Relaxed structures from a DFT study of these cases:
- solid Sc(C8H13O3)3 (C8H13O3 has SMILES CC([O-])=CC(=O)OC(C)(C)C); molecular crystal, hypothetical packing copied from the Fe analogue
- gaseous Sc(C8H13O3)3 (C8H13O3 has SMILES CC([O-])=CC(=O)OC(C)(C)C); hypothetical packing copied from the Fe analogue

They can include metastable forms, forms that only their symmetry keeps from distorting, and reference structures, such as a clean host or a free molecule. Many lattices were held, and may come from another functional.

The crystal (Sc(C8H13O3)3), relaxed in rev-vdW-DF2 with the lattice free:
{"group": "P2_1/c", "cell": {"a": 9.554, "b": 16.088, "c": 18.398, "beta": 108.51}, "sites": [["C", "4e", 0.0153, 0.6167, 0.0133], ["C", "4e", 0.0303, 0.5583, 0.4158], ["C", "4e", 0.0377, 0.6796, 0.6746], ["C", "4e", 0.0578, 0.0871, 0.1575], ["C", "4e", 0.0628, 0.1444, 0.7911], ["C", "4e", 0.0975, 0.1731, 0.5272], ["C", "4e", 0.1419, 0.6025, 0.9934], ["C", "4e", 0.1463, 0.6042, 0.4637], ["C", "4e", 0.159, 0.7265, 0.716], ["C", "4e", 0.1666, 0.069, 0.3316], ["C", "4e", 0.239, 0.0103, 0.7397], ["C", "4e", 0.2435, 0.5671, 0.5375], ["C", "4e", 0.2553, 0.0512, 0.2774], ["C", "4e", 0.2581, 0.5432, 0.0397], ["C", "4e", 0.2621, 0.7374, 0.1771], ["C", "4e", 0.2894, 0.0595, 0.8146], ["C", "4e", 0.3015, 0.1796, 0.0243], ["C", "4e", 0.3431, 0.5288, 0.8013], ["C", "4e", 0.3457, 0.2291, 0.5374], ["C", "4e", 0.3571, 0.1228, 0.2725], ["C", "4e", 0.3669, 0.0007, 0.8801], ["C", "4e", 0.3882, 0.133, 0.8116], ["C", "4e", 0.4145, 0.2084, 0.6222], ["C", "4e", 0.4497, 0.2049, 0.4929], ["H", "4e", 0.0009, 0.0826, 0.4388], ["H", "4e", 0.014, 0.0054, 0.9312], ["H", "4e", 0.0197, 0.6672, 0.6141], ["H", "4e", 0.0954, 0.0154, 0.3327], ["H", "4e", 0.0997, 0.1256, 0.3158], ["H", "4e", 0.159, 0.5379, 0.2426], ["H", "4e", 0.1892, 0.0505, 0.69], ["H", "4e", 0.2208, 0.5964, 0.5868], ["H", "4e", 0.2231, 0.5098, 0.083], ["H", "4e", 0.2243, 0.1618, 0.055], ["H", "4e", 0.2275, 0.0003, 0.0406], ["H", "4e", 0.2296, 0.7475, 0.6157], ["H", "4e", 0.2436, 0.0777, 0.3899], ["H", "4e", 0.2506, 0.1663, 0.9629], ["H", "4e", 0.2641, 0.6692, 0.1837], ["H", "4e", 0.2704, 0.5814, 0.8024], ["H", "4e", 0.2855, 0.0021, 0.5015], ["H", "4e", 0.2974, 0.182, 0.2597], ["H", "4e", 0.298, 0.5541, 0.3799], ["H", "4e", 0.3325, 0.1756, 0.7647], ["H", "4e", 0.336, 0.5212, 0.2322], ["H", "4e", 0.349, 0.2338, 0.6563], ["H", "4e", 0.3593, 0.5806, 0.543], ["H", "4e", 0.3595, 0.5787, 0.0684], ["H", "4e", 0.3752, 0.7403, 0.7062], ["H", "4e", 0.3919, 0.0322, 0.9359], ["H", "4e", 0.3944, 0.213, 0.4309], ["H", "4e", 0.402, 0.1412, 0.0459], ["H", "4e", 0.405, 0.5434, 0.7615], ["H", "4e", 0.4085, 0.1102, 0.2277], ["H", "4e", 0.42, 0.1671, 0.8663], ["H", "4e", 0.4223, 0.5212, 0.8593], ["H", "4e", 0.4231, 0.1405, 0.6303], ["H", "4e", 0.4459, 0.1287, 0.3277], ["H", "4e", 0.4503, 0.7439, 0.9894], ["H", "4e", 0.4712, 0.5205, 0.3728], ["H", "4e", 0.4729, 0.7343, 0.8569], ["H", "4e", 0.4845, 0.1395, 0.5041], ["H", "4e", 0.4899, 0.1103, 0.8023], ["O", "4e", 0.0487, 0.1586, 0.1847], ["O", "4e", 0.0637, 0.1594, 0.7236], ["O", "4e", 0.0939, 0.2185, 0.5827], ["O", "4e", 0.1549, 0.0308, 0.1991], ["O", "4e", 0.162, 0.0914, 0.8366], ["O", "4e", 0.1707, 0.6379, 0.9362], ["O", "4e", 0.1819, 0.6789, 0.4488], ["O", "4e", 0.1935, 0.7417, 0.7892], ["O", "4e", 0.2149, 0.175, 0.5015], ["Sc", "4e", 0.0759, 0.7351, 0.8658]]}

A free molecule (24 C, 39 H, 9 O and 1 Sc atoms), relaxed in rev-vdW-DF2:
73
pbc="F F F"
H 3.408 0.872 3.364
H 1.807 -2.871 -3.254
H -2.086 3.849 -1.955
H 4.828 3.267 1.29
H 4.422 2.986 3.016
H 3.431 4.087 2.002
H 4.625 -0.853 -3.535
H 4.155 -2.582 -3.422
H 4.858 -1.723 -2.012
H 0.78 4.498 -3.814
H -1.006 4.442 -3.981
H 0.023 3.126 -4.637
H -0.514 -1.519 3.448
H -0.745 -3.077 2.611
H -0.414 -1.6 1.663
H 1.626 -2.63 0.55
H 1.405 -4.167 1.433
H 2.947 -3.284 1.564
H 2.687 -3.395 4.083
H 1.094 -4.192 3.944
H 1.256 -2.669 4.865
H -2.031 0.025 -2.507
H -3.565 -0.778 -2.948
H -2.195 -0.798 -4.087
H -1.81 -3.155 -0.49
H -3.311 -2.213 -0.695
H -1.767 -1.368 -0.393
H -3.765 -3.294 -2.949
H -2.303 -4.293 -2.7
H -2.476 -3.318 -4.186
H -4.805 2.664 1.302
H -3.941 4.056 2.01
H -4.331 2.639 3.025
H -0.629 2.299 2.385
H -1.467 3.872 2.545
H -1.88 2.527 3.639
H -3.558 0.501 0.84
H -3.171 0.43 2.58
H -1.859 0.321 1.374
O 2.07 -1.176 2.936
O -0.57 -2.399 -2.716
O -2.449 2.856 0.29
O 1.439 -0.28 0.943
O 0.108 -0.528 -1.615
O -0.47 1.758 0.066
O 2.588 2.153 0.393
O 2.809 -0.054 -1.77
O 0.888 2.363 -2.243
C 2.098 -0.182 2.019
C 0.399 -1.556 -2.293
C -1.334 2.55 -0.411
C 2.914 0.919 2.396
C 1.707 -1.947 -2.688
C -1.259 3.202 -1.671
C 3.118 2.017 1.569
C 2.832 -1.178 -2.416
C -0.154 3.088 -2.507
C 4.006 3.148 2.013
C 4.191 -1.627 -2.882
C -0.104 3.842 -3.809
C -0.182 -2.13 2.594
C 1.856 -3.163 1.481
C 1.606 -3.219 3.979
C -2.468 -0.84 -3.021
C -2.229 -2.223 -0.901
C -2.677 -3.341 -3.105
C -4.025 2.96 2.019
C -1.589 2.78 2.607
C -2.82 0.796 1.602
C 1.311 -2.43 2.707
C -2.002 -2.162 -2.41
C -2.69 2.317 1.653
Sc 1.356 1.006 -0.777

A free molecule (24 C, 39 H, 9 O and 1 Sc atoms), relaxed in rev-vdW-DF2:
73
pbc="F F F"
H 1.955 0.099 -4.461
H -4.238 2.403 0.05
H 3.081 1.923 3.247
H 2.846 3.429 -3.992
H 3.484 1.901 -4.684
H 4.074 2.516 -3.105
H -2.746 5.06 -1.629
H -4.27 4.113 -1.596
H -3.053 3.859 -2.891
H 0.978 4.702 3.083
H 2.354 5.106 2.046
H 2.635 4.229 3.586
H 0.689 -3.348 -1.816
H -0.986 -3.665 -1.287
H -0.195 -2.124 -0.857
H -2.138 -0.84 -1.927
H -2.944 -2.324 -2.514
H -2.467 -1.056 -3.671
H -1.289 -2.897 -4.966
H -1.653 -4.121 -3.716
H 0.039 -3.813 -4.201
H -4.53 -0.015 3.768
H -3.979 -1.713 3.841
H -4.977 -1.154 2.468
H -1.645 -0.812 4.125
H -2.156 0.88 3.905
H -0.88 0.191 2.86
H -2.226 -2.533 2.166
H -1.546 -1.401 0.965
H -3.244 -1.944 0.824
H 3.611 -2.388 3.668
H 4.922 -2.054 2.504
H 3.941 -3.538 2.34
H 2.664 -1.311 -0.418
H 4.359 -1.283 0.149
H 3.511 -2.839 -0.04
H 1.205 -2.186 2.958
H 1.489 -3.345 1.631
H 0.79 -1.74 1.276
O 0.176 -1.35 -3.505
O -3.37 0.619 1.548
O 2.999 -0.348 2.241
O 0.032 0.087 -1.748
O -1.303 0.962 0.662
O 1.543 0.455 0.69
O 1.728 2.23 -1.901
O -1.202 2.934 -1.232
O 0.968 3.118 0.956
C 0.564 -0.231 -2.851
C -2.532 1.263 0.703
C 2.273 0.658 1.703
C 1.584 0.497 -3.519
C -3.168 2.258 -0.085
C 2.423 1.897 2.381
C 2.109 1.68 -3.012
C -2.474 3.035 -1.006
C 1.767 3.053 1.975
C 3.193 2.411 -3.757
C -3.196 4.074 -1.82
C 1.957 4.34 2.731
C -0.294 -2.884 -1.64
C -2.173 -1.571 -2.743
C -0.939 -3.343 -4.024
C -4.179 -0.867 3.168
C -1.823 -0.025 3.375
C -2.448 -1.662 1.53
C 3.912 -2.473 2.614
C 3.385 -1.786 0.257
C 1.51 -2.278 1.904
C -0.831 -2.278 -2.935
C -2.908 -0.499 2.407
C 2.925 -1.734 1.714
Sc 0.323 1.788 -0.47
